Calculated properties

- SnGeBi2Te5 (Cm): DFT (PBE) (remark: doubtful: it includes the strain energy of another functional's geometry) ΔEf -0.14 eV per atom